Computed values

Task: estimate the r2SCAN+rVV10 shifted to the HSE06 gap result for VSe2Br2 (P-1).
Answer: refractive index at 589 nm (at 9° from c) 2.74, refractive index at 589 nm (nearly perpendicular to the ac plane) 2.92 and refractive index at 589 nm (at 13° from a) 3.15

Task: estimate the r2SCAN shifted to the HSE06 gap result for K₂NaMoO₃F₃ (P4₂nm).
Answer: refractive index at 589 nm (across c) 1.76 and refractive index at 589 nm (along c) 1.73

Task: estimate the r2SCAN+rVV10 shifted to the HSE06 gap result for C₈H₁₀Ag₂N₆O₄S (C2/c).
Answer: refractive index at 589 nm (at 48° from a) 1.78, refractive index at 589 nm (along b) 1.85 and refractive index at 589 nm (at 30° from c) 1.99

Q: What does r2SCAN shifted to the HSE06 gap give for Na₂TcCl₂F₄ (C2/m)?
A: The refractive index at 589 nm (along b) is 1.58, the refractive index at 589 nm (at 23° from c) is 1.61 and the refractive index at 589 nm (at 65° from a) is 1.88.